Calculations on Li4Ni3Ti3Sb2O16 (P1) (elements: metals) with r2SCAN+U yield a ΔE for the lowest-energy site swap of two unlike atoms of -0.04 eV. With r2SCAN+rVV10, we obtain for the (2 1 0) surface of BaSrZrSnO6 (F-43m) (remark: may be polar) a surface energy γ of 1.76 J/m2.